Calculated properties

reaction Co(tmeda)Cl2* → CoCl2* + tmeda* on Si-terminated CoSi2(111), tmeda: tetramethylethylenediamine | r2SCAN+rVV10//rev-vdW-DF2 (remark: this method puts whole depositions too far uphill) | reaction energy relative to isolated adsorbed species, without coadsorbate interactions: -0.60 eV
reaction Co(CH3C(O)CHC(CH2)O)(acac)2* → Co(acac)2* + CH3C(O)CHC(CH2)O* on Al/Co-terminated CoAl(110), acac: acetylacetonate | rev-vdW-DF2 (remark: this method puts whole depositions too far uphill; close to its periodic image, so may depend on the cell's size) | reaction energy relative to isolated adsorbed species, without coadsorbate interactions: -0.67 eV